First-principles data

Q: What does TASK give for interstitial H at the interfaces of Si3N4 on both polar surfaces of GaN (depth 2.3 Å in GaN from interface 1 between Ga-face (0001) GaN and Si3N4, coordinated by 1 N at q = +1, by 2 Ga at q = -1) (remark: one site in one model; a metastable level in HSE06; the same calculation in HSE06 missed its lab check)?
A: The thermodynamic charge-state transition energy (0/-1) from the valence band top of GaN is 1.34 eV.

Task: estimate the r²SCAN result for a V_N–F complex near the Al2O3/GaN(0001) interface (0.9 Å into the GaN from its (000-1) nitrogen-face interface with Al2O3 (interface 2)) (remark: one site in one model; one charge is only metastable; the same calculation in HSE06 missed its lab check).
Answer: thermodynamic charge-state transition energy (+2/+1) from the valence band top of GaN 2.58 eV

Q: What does TASK give for V_Ga near the interface of SiO2 on the polar faces of GaN (5.9 Å into GaN from interface 1, Ga-face GaN (0001) / SiO2, 4-fold N coordination) (remark: one site in one model; the defect moves or rebonds away from this site; not converged with the cell's size; an unsure charge correction; the same calculation in HSE06 missed its lab check)?
A: The thermodynamic charge-state transition energy (+3/+2) from the valence band top of GaN is 0.63 eV.

Q: What does r²SCAN give for nitrogen vacancy near the HfO2/GaN(0001) interface (1.5 Å into the GaN from interface 1 (Ga-face (0001) GaN against HfO2), site bonded to 4 Ga) (remark: one site in one model; a metastable level in HSE06; the defect moves or rebonds away from this site; includes a wider rearrangement of the stack; the same calculation in HSE06 missed its lab check)?
A: The thermodynamic charge-state transition energy (+2/+1) from the valence band top of GaN is 0.95 eV.

Task: estimate the HISS result for a Ga vacancy near the interface of Al2SiO5 on GaN(0001) (6.1 Å into the GaN from interface 1, the Ga face, (0001), of GaN against Al2SiO5, at a site bonded to 4 N) (remark: one site in one model; a metastable level in HSE06; the defect moves or rebonds away from this site; a broken-symmetry spin state; the same calculation in HSE06 missed its lab check).
Answer: thermodynamic charge-state transition energy (+2/+1) from the valence band top of GaN 0.72 eV